Simulation summary

| Crystal | System | Theory | Remark | Mean Br-Ge ICOHP for added bromine bonded to 1 Ge [eV] | Average Br–Ge ICOBI of added Br atoms coordinated to 1 Ge |
|---|---|---|---|---|---|
| H-terminated Ge(110) (one H per top Ge atom) with 6.6 H per nm² replaced by Br | 1.36 nm² supercell | r2SCAN+rVV10 | from a provisional projection | -5.73 | 0.92 |